First-principles data

When TaSe₃ (2L) is calculated with r²SCAN+rVV10, the normal stiffness is 64.2 GPa/nm, the shear stiffness is 16.3 GPa/nm and the gap between the layers' outermost nuclei is 1.272 Å.
We ran r²SCAN+rVV10 on Cu₂WS₄ (2L) and found that its normal stiffness is 53.9 GPa/nm, its shear stiffness is 24.4 GPa/nm and its gap between the layers' outermost nuclei is 2.505 Å.
When RhTe₂ (2L) is calculated with r²SCAN+rVV10, the normal stiffness is 124.5 GPa/nm, the shear stiffness is 40.6 GPa/nm and the gap between the layers' outermost nuclei is 2.700 Å.
We ran r²SCAN+rVV10 on Ta₂PdSe₆ (2L) and found that its normal stiffness is 60.2 GPa/nm, its shear stiffness is 21.9 GPa/nm and its gap between the layers' outermost nuclei is 2.393 Å.
We ran r²SCAN+rVV10 on CoBr₂ (2L) (remark: this method failed a lab check: normal stiffness) and found that its normal stiffness is 44.3 GPa/nm.
When FeBr₃ (2L) is calculated with r²SCAN+rVV10 (remark: this method failed a lab check: normal stiffness), the normal stiffness is 44.0 GPa/nm.
We ran r²SCAN+rVV10 on bilayer SrThBr6 (remark: this method failed a lab check: normal stiffness) and found that its normal stiffness is 107.7 GPa/nm.
When CuTe₂Cl (2L) is calculated with r²SCAN+rVV10 (remark: this method failed a lab check: normal stiffness), the normal stiffness is 59.8 GPa/nm.